First-principles data

Calculations on trigonal Sc<sub>2</sub>La<sub>2</sub>O in No. 164 with r²SCAN yield a heat of formation of -1.13 eV atom⁻¹.
With r²SCAN, we obtain for the (103) surface of tetragonal Ga<sub>7</sub>PdCa<sub>2</sub> in No. 115 a surface energy per unit area of 0.88 J m⁻².
Calculations on monoclinic SnGaCa<sub>2</sub>N in No. 11 with Boltzmann equation in the hybrid HSE06 (remark: without scattering by electrons; metallic, and in good metals electrons carry most of the heat; the lattice part leaves out scattering by electrons, so may be too high) yield a κ<sub>L</sub> anisotropy (max/min) at 300 K from the HSE06 phonon BTE of 2.17, a lattice thermal conductivity along the least conductive direction at 300 K (BTE, HSE06) of 1.12 W/(m·K), an average lattice thermal conductivity at 300 K from the Boltzmann transport equation (HSE06) of 1.79 W/(m·K) and a κ<sub>l</sub>,avg (HSE06, T = 300 K, grain size 50 nm) of 1.1 W/(m·K).
Calculations on Sr2CaAs2 in Ibam with r²SCAN+rVV10 yield a V/N of 31.8 A^3/atom.
With r²SCAN, we obtain for monoclinic Zn<sub>3</sub>CaO<sub>4</sub> in No. 8 a shear modulus of 26 GPa and an E of 74 GPa.
With r²SCAN+rVV10, we obtain for wurtzite MgSe in No. 186 a shear modulus of 17 GPa and an E of 45 GPa.
With Boltzmann equation in r²SCAN, with Ga's mass set to 27, we obtain for chalcopyrite GaCuS<sub>2</sub> (temperature: 300, mass of: Ga, mass: 27.0) an average lattice thermal conductivity at 300 K (BTE, r2SCAN) with the atomic mass of one element changed of 7.74 W/(m·K), a r2SCAN Boltzmann-transport lattice thermal conductivity κ<sub>l</sub> along the best-conducting direction at 300 K after mass substitution on one element of 8.32 W/(m·K), a lowest directional κ<sub>L</sub> at 300 K (r2SCAN, phonon BTE, mass of one element altered) of 7.45 W/(m·K), a r2SCAN-BTE phonon thermal conductivity anisotropy factor (highest/lowest direction) at 300 K after changing the atomic mass of one element of 1.12, a r2SCAN BTE isotope-pure κ<sub>ph</sub> at T = 300 K, averaged over directions, with one element assigned a different mass of 7.77 W/(m·K) and a mean relative phonon linewidth at 300 K (BTE, r2SCAN, one element's mass changed) of 2.31 %.
With r²SCAN, we obtain for orthorhombic Ti<sub>2</sub>ScN<sub>2</sub> in No. 71 a superconducting gap variation over the Fermi surface (r2SCAN) of 106 %, a r2SCAN superconducting coherence length in the clean limit of 91 nm, a clean-limit London penetration depth (r2SCAN) of 61 nm, a λ⟨ω²⟩ (r2SCAN) of 1058 meV², a logarithmic moment ω<sub>log</sub> of the Eliashberg spectral function at the r2SCAN level of 38.4 meV and a depairing current density J<sub>d</sub> of the defect-free crystal of 29.6 MA/cm².
With r²SCAN, we obtain for monoclinic TaYSr<sub>2</sub>O<sub>6</sub> in No. 14 a shear modulus of 80 GPa and an E of 203 GPa.
With r²SCAN, we obtain for Hf3TiN4 in R-3m a bulk elastic modulus of 277 GPa.
In experiments on Cu (Fm-3m), the mean surface energy is 1.725 J/m². Calculations on the (331) surface of Cu with r²SCAN yield a surface energy per unit area of 1.80 J m⁻².
Calculations on hexagonal LaSeF in No. 194 with r²SCAN yield a heat of formation of -3.35 eV atom⁻¹.
With r²SCAN, we obtain for alpha-Rh<sub>2</sub>O<sub>3</sub> a bulk elastic modulus of 251 GPa.
Calculations on tetragonal AlAg<sub>2</sub>BS<sub>4</sub> in No. 82 with r²SCAN, without spin-orbit coupling, averaged at 300 K, over all directions yield a direction-averaged hole mass of 1.15 m_0.
Calculations on orthorhombic Ag<sub>2</sub>GeO<sub>3</sub> in No. 36 with r²SCAN yield a V/N of 14.6 A^3/atom.
With an independent-particle absorption spectrum (r²SCAN, shifted to HSE06's gap), we obtain for orthorhombic Ga<sub>2</sub>SiTe in No. 33 (gap: HSE06, wavelength: 2000, thickness: 500) a calculated absorption onset relative to the band gap of 0.57 eV, a refractive index at 2000 nm of 3.39 and an optical birefringence at 2000 nm of 0.073.
Calculations on trigonal Al<sub>2</sub>Ti<sub>4</sub>CO in No. 164 with r²SCAN yield a V/N of 13.4 A^3/atom.
Calculations on Ba4ZrO6 in R-3c with r²SCAN yield a density of 6.05 g/cm^3, an E<sub>compound</sub> − E<sub>competing</sub> phases of 53 meV atom⁻¹ and an energy of cohesion of 5.91 eV atom⁻¹.
With r²SCAN, we obtain for the (111) surface of Si3C in P-4m2 a work function Φ of 4.73 eV.
With r²SCAN, we obtain for CuAu-I AlGaAs<sub>2</sub> a density of 4.48 g/cm^3, an E<sub>compound</sub> − E<sub>competing</sub> phases of 4 meV atom⁻¹ and an energy of cohesion of 3.58 eV atom⁻¹.
Calculations on cubic perovskite SrCrO3 in Pm-3m with r²SCAN yield a percentage of the positive CTE contribution offset by negative-Grüneisen modes at 300 K (r2SCAN) of 0.00 % and an orientationally averaged coefficient of linear thermal expansion α<sub>L</sub> at 300 K from fully quasiharmonic r²SCAN calculations of 12.1 ppm/°C.
Calculations on trigonal Ga<sub>2</sub>MoTi<sub>3</sub> in No. 164 with r²SCAN yield a hyperbolic bandwidth of 0.00 eV, a C*<sub>ab</sub> of 1, a L* of 79, an a* of 0.00, a b* of -1 and a lowest principal plasma energy of 1.99 eV.
Calculations on tetragonal Ag<sub>4</sub>TeSe<sub>5</sub> in No. 87 with r²SCAN+rVV10 yield a magnetic moment per atom of 0.00 μB per atom.
Calculations on monoclinic OsGaO<sub>4</sub> in No. 14 with r²SCAN yield a heat of formation of -1.50 eV atom⁻¹.
Calculations on trigonal Ru<sub>3</sub>Zr<sub>2</sub>Y in No. 164 with r²SCAN yield a density of 8.84 g/cm^3, an E<sub>compound</sub> − E<sub>competing</sub> phases of 28 meV atom⁻¹, an energy of cohesion of 6.32 eV atom⁻¹ and a density of states at the Fermi energy of 0.28 per eV per atom.
With r²SCAN, we obtain for tetragonal GdBaSb in No. 139 a shear modulus of 18 GPa and an E of 46 GPa.
Calculations on α-MnMoO4 in C2/m with r²SCAN+U with independent particles and r²SCAN+U's gap, where absorption reaches 1 per μm yield an optical absorption edge taken at α = 1 μm⁻¹ of 2.80 eV.
In experiments on CaO (NaCl structure, Fm-3m), the smallest direct gap is 6.88 eV (2 K, at X). Calculations on hexagonal CaO in No. 194 with HSE yield a calculated minimum direct band gap of 4.61 eV.
Calculations on Na2CdSnS4 in I-4 with HSE yield a phonon thermal conductivity in the direction of highest conductivity at 300 K from HSE06 Boltzmann transport calculations of 2.52 W/(m·K).
When CuGaS0.5Se1.5 (alloy, I-42d) is measured, the optical gap is 1.67 eV (absorption). With HSE, we obtain for monoclinic Ga<sub>2</sub>Cu<sub>2</sub>Se<sub>3</sub>S in No. 5 a calculated minimum direct band gap of 1.55 eV, a calculated E<sub>g</sub>^SOC of 1.51 eV, a density of 5.22 g/cm^3 and an E<sub>compound</sub> − E<sub>competing</sub> phases of 5 meV atom⁻¹.
Calculations on hexagonal TlMgPr in No. 189 with r²SCAN (remark: 4f moments left out) yield a magnetic moment per atom of 0.00 μB per atom.
With r²SCAN, we obtain for the (001) surface of BaRuO4 in I41/a an E<sub>vac</sub> − E<sub>VBM</sub> of 4.95 eV.